| Compound | Symmetry | Functional | Volume [Å³/atom] |
|---|---|---|---|
| ZnSnPSb | Pmm2 | MACE-MPA-0 (machine-learned potential) | 27.5 |